* reaction Mo(CH2CHCH2)Cp(CO)2* → MoCp(CO)2* + CH2CHCH2* on Mo(110) precovered with 4.6 NH per nm², surface cell area 1.75 nm²: rev-vdW-DF2 (remark: the barrier may be too high, as the path starts above the reactants' lowest state; the saddle has no imaginary mode on a rigid slab) Mo-C separation at the saddle point for the dissociating bond 3.31 Å, Bader charge on the adsorbate in the transition state (net) -2.65 e, zero-point energy correction to the forward activation energy 0.04 eV
* reaction Mo(cyclo[CCHCHCHCH])* → Mo* + cyclo[CCHCHCHCH]* on Mo/N-terminated β-Mo2N(001): rev-vdW-DF2 (remark: DFT didn't follow the whole path) Mo-C separation at the saddle point for the dissociating bond 2.12 Å, magnitude of the imaginary frequency at the transition state in the rigid-slab approximation 23 1/cm, Bader charge on the adsorbate in the transition state (net) -0.42 e, zero-point energy correction to the forward activation energy -0.06 eV